TM gives W2TiSi2C5 (space group P3m1) a density of states within about 0.4 eV of the Fermi energy of 0.424 states/eV per atom.

r²SCAN predicts that orthorhombic CoUGe (space group Pnma) (remark: doubtful) has a density of states within about 0.4 eV of the Fermi energy of 1.072 states/eV per atom, a near-EF spin polarization of 48.91 % and a largest on-site spin moment of 2.012 Bohr magnetons.

WC predicts that a neutral Li interstitial in SnSi5 (space group Cmc21) (36-atom cell) has a density of states within about 0.4 eV of the Fermi energy of 0.171 states/eV per atom.

BEEF-vdW gives tetragonal Sn4InPd3La2 (space group P-4m2) a density of states within about 0.4 eV of the Fermi energy of 0.427 states/eV per atom.

r²SCAN+SOC gives Au replacing Pt (9-fold site) in tetragonal Pt3LaB (space group P4mm) (5.56% Au) a density of states within about 0.4 eV of the Fermi energy of 0.266 states/eV per atom.

AM05 predicts that Hf replacing Cu in cubic CuPt7 (space group Fm-3m) (1 in 4) (remark: doubtful) has a density of states within about 0.4 eV of the Fermi energy of 1.090 states/eV per atom.

PBEsol predicts that rhombohedral Rh3SmC (space group R-3m) has a density of states within about 0.4 eV of the Fermi energy of 1.774 states/eV per atom, a near-EF spin polarization of 80.38 % and a largest on-site spin moment of 5.208 Bohr magnetons.

r²SCAN predicts that monoclinic Hf5Te8 (space group C2/m) has a density of states within about 0.4 eV of the Fermi energy of 0.451 states/eV per atom.

WC predicts that Zn replacing Fe (11-fold site) in hexagonal Fe6MgP4 (space group P-6m2) (8.33% Zn) has a density of states within about 0.4 eV of the Fermi energy of 0.876 states/eV per atom, a near-EF spin polarization of -22.66 %, a net spin magnetization integrated over the cell of 5.917 Bohr magnetons and a largest on-site spin moment of 1.553 Bohr magnetons.

HSE06 predicts that B replacing C (site 3 of 7) in monoclinic SiC (space group Cm) (7.14% B) has a density of states within about 0.4 eV of the Fermi energy of 0.023 states/eV per atom.

r²SCAN+SOC predicts that a neutral Pt-on-Sn antisite in La2Pt3Sn (space group P63/mmc) (36-atom cell) has a density of states within about 0.4 eV of the Fermi energy of 0.665 states/eV per atom.

r²SCAN+D3(BJ) gives a neutral Pt interstitial in SnPt4Se10 (space group P-3m1) (45-atom cell) (remark: doubtful: the cells may differ in a second way, such as a distortion that only some of them made, so their differences needn't come from the stated change) a density of states within about 0.4 eV of the Fermi energy of 0.213 states/eV per atom.

r²SCAN predicts that Cu2ZnAl2 (space group Pmmn) has a density of states within about 0.4 eV of the Fermi energy of 0.249 states/eV per atom.

HISS gives Cl substituting for S (site 2 of 3) in TaSnS3Se (space group P3m1) (1 in 12) a density of states within about 0.4 eV of the Fermi energy of 0.346 states/eV per atom.

BEEF-vdW predicts that a neutral Au vacancy (site 2 of 3) in Pd2Au5Ag (space group Pbam) (32-atom cell) has a density of states within about 0.4 eV of the Fermi energy of 0.355 states/eV per atom.

PBEsol gives a neutral Nb vacancy in TaNbW6 (space group P4/mmm) (32-atom cell) a density of states within about 0.4 eV of the Fermi energy of 0.549 states/eV per atom.

HISS gives hexagonal PdSrP (space group P-6m2) (remark: doubtful) a density of states within about 0.4 eV of the Fermi energy of 0.263 states/eV per atom.

TM predicts that Pt substituting for Ir (next to 10 Ir and 2 Rh) in Ir7Rh (space group Fm-3m) (1 in 28) has a density of states within about 0.4 eV of the Fermi energy of 1.009 states/eV per atom.

LDA predicts that As replacing Si in tetragonal AuIr2Si2 (space group I4/mmm) (1 in 18) has a density of states within about 0.4 eV of the Fermi energy of 0.200 states/eV per atom.

r²SCAN+SOC gives Ti4CoRu5Ir2Al4 (space group I4mm) (far pair) a density of states within about 0.4 eV of the Fermi energy of 0.243 states/eV per atom.

r²SCAN gives Sn replacing Sb in tetragonal HfScSb (space group P4/nmm) (1 in 8) a density of states within about 0.4 eV of the Fermi energy of 0.726 states/eV per atom.

PBEsol predicts that HfTi5In6 (space group Immm) has a density of states within about 0.4 eV of the Fermi energy of 0.836 states/eV per atom, a shear modulus (VRH average) of 61.19 GPa, an isotropic Young's modulus in the Voigt–Reuss–Hill (VRH) scheme of 154.7 GPa, an isotropic Poisson ratio (VRH) of 0.264, a polycrystalline P-wave velocity of 4.842 km s⁻¹ and a transverse sound velocity vt of the polycrystalline aggregate of 2.743 km s⁻¹.

PBEsol predicts that La replacing Sr in cubic AgMgSr2 (space group Fm-3m) (1 in 16) has a density of states within about 0.4 eV of the Fermi energy of 0.798 states/eV per atom.

TM gives Cl replacing B in tetragonal Pt2Rh4Sc2B (space group I4/mmm) (1 in 4) a density of states within about 0.4 eV of the Fermi energy of 0.614 states/eV per atom.

vdW-DF3-opt1 predicts that Pb substituting for Nb in Nb2C (space group P-3m1) (1 in 18) has a density of states within about 0.4 eV of the Fermi energy of 0.464 states/eV per atom.

LDA predicts that Ir replacing Co in cubic FeCo2Si (space group Fm-3m) (1 in 16) has a density of states within about 0.4 eV of the Fermi energy of 1.232 states/eV per atom, a near-EF spin polarization of -65.02 %, a net spin magnetization integrated over the cell of 39.11 Bohr magnetons and a largest on-site spin moment of 2.591 Bohr magnetons.

r²SCAN-L predicts that cubic RuCoCr6 (space group Pm-3) has a density of states within about 0.4 eV of the Fermi energy of 1.350 states/eV per atom.

HSE06 predicts that Ag4Al7 (space group P1) has a density of states within about 0.4 eV of the Fermi energy of 0.264 states/eV per atom.

r²SCAN predicts that Hf replacing Zr (site 2 of 2) in hexagonal GaZr4C2P (space group P-6m2) (6.25% Hf) has a density of states within about 0.4 eV of the Fermi energy of 0.355 states/eV per atom.

r²SCAN predicts that As replacing Bi in tetragonal Bi2Sc2La2P (space group I4/mmm) (1 in 10) has a density of states within about 0.4 eV of the Fermi energy of 0.854 states/eV per atom.

PBEsol predicts that Pt replacing vanadium in paramontroseite VO2 (space group Pnma) (1 in 8) has a density of states within about 0.4 eV of the Fermi energy of 0.503 states/eV per atom, a near-EF spin polarization of 77.76 %, a net spin magnetization integrated over the cell of 6.999 Bohr magnetons and a largest on-site spin moment of 0.932 Bohr magnetons.

HLE17 predicts that monoclinic SnSi3C2Ge2 (space group Pm) has a density of states within about 0.4 eV of the Fermi energy of 0.043 states/eV per atom.